r2SCAN+rVV10 gives CoCp2 adsorbed on aminated monoclinic HfO2(001), with 3.8 bridging NH2 and 3.8 bridging OH per nm² (coverage 0.95 × 10¹⁴ cm⁻², molecular state) (remark: the surface is metastable, as it has a lower form) a shortest bond from adsorbate H to surface Hf of 2.74 Å, a largest change in Co-C bond length on adsorption of 0.037 Å and a largest change in C-C bond length on adsorption of 0.015 Å.